DFT results

Within r2SCAN + harmonic transition-state theory, near-interfacial V_O in a stack of nitrided SiO$_{2}$ on the polar basal planes of 4H-SiC (2.1 Å into the amorphous SiO2 from interface 1, the Si face, (0001), of 4H-SiC against nitrided SiO2, total charge 0, reaction: Si-Si + H2O → Si-OH + H-Si) (remark: one path at one site in one model; only H's modes are counted, with one too many at the saddle; no tunnelling; not checked against measurements) is found to have a H/D KIE for the forward step at 125 °C of 2.1, a H/D KIE for the forward step at 400 °C of 1.5, a factor by which the reverse reaction is faster with hydrogen than with deuterium at 125 °C of 1.2 and a factor by which the reverse reaction is faster with hydrogen than with deuterium at 400 °C of 1.1.